{"formula": "substrate-free HfO2 film 8 cation layers thick, cut parallel to the (112) plane of the tetragonal P42/nmc crystal", "case": "NH3 adsorbed on both surfaces at 3 per 36 Å² each, indexed to lattice parameters 3.6, 3.6 and 5.2 Å", "xc": "r2SCAN+rVV10", "remark": "not checked against measurements; the film left that phase as it relaxed, and what it became depends on the search; some molecules are loosely bound and turn easily; sensitive to the arrangement of H", "absolute difference in E_vac between the top and bottom surfaces [eV]": 0.00}